First-principles data

* Co$_3$SiGe$_2$ in #164: PBEsol average DOS within approximately ±0.4 eV of the Fermi level 0.707 states/eV per atom, spin polarisation near the Fermi level -38.99 %, highest Γ-point phonon frequency of the simulation cell 279.2 1/cm, maximum site-projected spin moment 0.627 μB, ΔH$_{mix}$ relative to CoSi (Pm-3m) and CoGe (Pm-3m) 26.76 meV atom⁻¹
* Sr$_2$P in #166, (10-11) surface, film thickness 11.2 Å: PBEsol average DOS within approximately ±0.2 eV of the Fermi level 0.542 states/eV per atom
* Mg2CdZnO4 in I-42m, Cu substituting for Cd, 1 in 8: GAM net magnetic moment of the simulation cell (spin only) 1 μB, maximum site-projected spin moment 0.512 μB
* ordered Hf$_{0.2}$Zr$_{0.2}$Ti$_{0.6}$N in #107, neutral Ti-on-Hf antisite defect, 50-atom host supercell: r2SCAN average DOS within approximately ±0.4 eV of the Fermi level 0.415 states/eV per atom